First-principles data

NpP2 in P4/nmm
functional: DFT-PBEsol
formation energy: -0.63 eV per atom

rhombohedral B5P2BiSb2 in R3m
functional: vdW-DF3-opt1
remark: doubtful: it includes the strain energy of another functional's geometry
formation energy: 0.29 eV per atom

La3Pd4Si4 in Immm
functional: DFT-r2SCAN
formation energy: -0.99 eV per atom

InGaCuO4 in R3m
functional: MACE-MPA-0 (machine-learned potential)
formation energy: -1.48 eV per atom

trigonal AlInSi2O6 in P312
functional: r2SCAN+D3(BJ)
formation energy: -2.09 eV per atom

hexagonal PbHOBr in P6_3mc
functional: DFT-r2SCAN
formation energy: -1.19 eV per atom

tetragonal Hf2ZrGeO8 in P-42m
functional: LAK
formation energy: -3.40 eV per atom

tetragonal CsAu2P in I4_1/amd
functional: MACE-MPA-0 (machine-learned potential)
formation energy: -0.45 eV per atom

TaRuFeAl in F-43m
functional: DFT-PBEsol
formation energy: -0.57 eV per atom

cubic GdAu2Mg in Fm-3m
functional: DFT-PBEsol
formation energy: -0.75 eV per atom

Hf5Zn3 in P4/mmm
functional: MACE-MPA-0 (machine-learned potential)
formation energy: -0.18 eV per atom

triclinic AgAlSiTe2Se2 in P1
functional: DFT-r2SCAN
formation energy: -0.44 eV per atom